Simulation summary

isolated neutral H–Si diatomic system, lowest electronic state found, relative to the separated-atom limit
functional: scalar-relativistic CCSD(T)
remark: not checked against measurements
interatomic potential at 0.6 Å: 34.82 eV
interatomic potential at 0.7 Å: 20.62 eV
interatomic potential at 0.8 Å: 11.43 eV
interatomic potential at 0.9 Å: 5.552 eV
interatomic potential at 1 Å: 1.834 eV
interatomic potential at 1.1 Å: -0.473 eV

gaseous Rh(C8H12)(C9H7) (C8H12 has SMILES CC1=C(C)C(C)=C1C, C9H7 has SMILES c1cc[c-]2cccc2c1), from the crystal with space group P21, 2 formula units per primitive cell, hypothetical packing copied from the Co analogue
functional: rev-vdW-DF2
dipole moment magnitude: 2.30 D
smallest harmonic vibrational wavenumber ν̃_min: 15 cm^-1
average rhodium–carbon bond length: 2.190 Å

SiO₂ in P3₁21, α-quartz structure, (01-11)[2-1-10] shear, all other stress components relaxed
functional: PBEsol
remark: the same calculation in r2SCAN missed its lab check; the indices depend on the axes' setting, which may be turned 180° about c from the usual one
ideal shear strength (first maximum of the true stress): 11.2 GPa

amorphous InGaZnO₄ (a-InGaZnO₄), O atom (bonded to 2 In and 1 Zn; 3.22 Å from the defect) at an O vacancy holding one H (charge +1; as H on metal; the missing O was bonded to 2 In, 1 Ga and 1 Zn; nearest metals Ga at 1.7 Å, In at 2.4 Å, Zn at 2.6 Å, In at 2.8 Å and Zn at 3.2 Å)
functional: LAK on r2SCAN geometries
remark: such values missed their lab check; a learned potential made the glass
¹⁷O QCC (C_Q): 5.42 MHz

diamond cubic Si in Fd-3m, vacancy of Si next to interstitial F, charge 0, spin 1/2, about Cs symmetry
functional: PBEsol on HSE06 geometries
total fluorine spin population: 0.03 electrons
total silicon spin population: 0.97 electrons

reactant complex of the gas-phase oxygen transfer Ru(tmm)(CO)2 + N2O → RuO(tmm)(CO)2 + N2, singlet; tmm: trimethylenemethane
functional: ωB97X-D3(BJ)
N–O distance (bond broken in the reaction): 1.18 Å
bond order (Mayer) of the N–O bond broken on going from reactants to products: 1.85
distance between the Ru and O atoms that become bonded in the reaction: 4.40 Å
ruthenium-oxygen bond order from Mayer analysis for the bond that the reaction forms: 0.00

B4 ZnO, copper–nitrogen defect pair (CuZn–NO), charge 0, spin 1, about C1 symmetry, nucleus: Zn with 1 N at 1.96 Å and 3 O at 1.97 to 2.00 Å, 3.16 Å from the atom with the most spin
functional: HSE06
eQV_zz/h (⁶⁷Zn): -10.1 MHz
EFG asymmetry (Vxx − Vyy)/Vzz: 0.50
integrated spin magnetization in the atom's Voronoi volume: 0.018 electrons
l = 0 projected spin population in the atom's PAW sphere: -0.005 electrons
PAW-sphere p spin population of the atom: -0.002 electrons
d-orbital spin population in the atom's PAW sphere: 0.022 electrons

aqueous conversion of [Mn(C2H2N3)(H2O)5]⁺ (octahedral, sextet, ligand bound by 1 ring N) to [Mn(C2H3N3)(OH)(H2O)3]⁺ (trigonal bipyramidal, sextet, ligand bound by 1 ring N, protonated at ring N), balanced by liquid water; ligand, in any protonation state: 1,2,4-triazole
functional: ωB97M-V/SMD//B3LYP-D4 with no outer waters
remark: not checked against measurements
standard-state Gibbs free energy change (25 °C): 28.4 kJ/mol

gaseous MnO2F, name: fluorodioxomanganese
functional: ωB97M-V without VV10//ωB97X-D3(BJ)
remark: a ground state's spin is unsure
permanent electric dipole moment: 0.38 D

Ru located at the Σ5 (001) twist grain boundary of bcc Mo, one segregated atom for every 0.99 nm² of boundary
functional: r²SCAN
remark: only its sign was checked against measurements
change in ideal work of separation per segregant atom, Rice-Wang thermodynamic model, segregant at its most favourable site on either fracture surface (negative if embrittling): 0.10 eV
change in work of separation per unit area (solute at its most stable site on either fracture surface): 0.02 J/m^2

pristine Cu(111), MoCl5 adsorbed, 0.88 nm² supercell
functional: transition-state theory on optB88-vdW//r2SCAN+rVV10
remark: not checked against measurements
Arrhenius parameter Ea of molecular desorption at 250 °C: 2.58 eV
log10 of the first-order rate constant for molecular desorption in s⁻¹ at 150 °C: -13.3
log10 of the first-order rate constant for molecular desorption in s⁻¹ at 250 °C: -7.4
log10 of the first-order rate constant for molecular desorption in s⁻¹ at 350 °C: -3.4
log10 of the first-order rate constant for molecular desorption in s⁻¹ at 450 °C: -0.6

gaseous OsOCl⁻, singlet, anion of: chlorooxoosmium
functional: r2SCAN-D4//ωB97X-D3(BJ)
electronic energy difference (triplet minus singlet): 0.29 eV
ΔEel (quintet − singlet): 0.83 eV

Al[iPrNC(CH3)NiPr](CH₃)₂ on the (110) face of CoAl exposing both Al and Co atoms, iPr-amd: N,N'-diisopropylacetamidinate
functional: rev-vdW-DF2
shortest adsorbate-to-substrate Al–Co bond distance: 2.42 Å
shortest aluminum-aluminum bond from adsorbate to surface: 3.02 Å
shortest adsorbate-to-substrate N–Co bond distance: 2.04 Å
shortest adsorbate-to-substrate N–Al bond distance: 2.06 Å
largest Al-C bond length inside the adsorbate: 2.01 Å
longest C–C bond in the adsorbed species: 1.54 Å

amorphous HfO₂ surface bearing 6.7 OH groups per nm², reaction Hf(NMe2)4 → HfC8H24N4(H)* (in which the surface's O-H bond parts, with what it took from the surface in brackets; Hf(NMe2)4 = tetrakis(dimethylamido)hafnium) at a full inhibitor layer of 1,3-dimethylimidazol-2-ylidene (bound by IMe + H* → C5H9N2*; 0.8 per nm²), 1.19 nm² supercell
functional: r2SCAN+rVV10
remark: not checked against measurements; crowded by its periodic images; one patch of a glass that a learned potential made
energy barrier with respect to the adsorbed state: 0.82 eV

(CH3)3CNH adsorbed on Si-terminated Mo5Si3(110)
functional: optB88-vdW//rev-vdW-DF2
remark: the same calculation in rev-vdW-DF2 missed its lab check
ΔEf (vs. CH₄(g), NH₃(g), H₂(g)): 1.13 eV

bare Rh(111) surface, intact adsorbed PH3, surface coverage 1.01 nm⁻²
functional: r2SCAN on r2SCAN+rVV10 geometries
remark: at best metastable, as a reacted form is lower
work function (WF) of the surface with the adsorbed species: 4.48 eV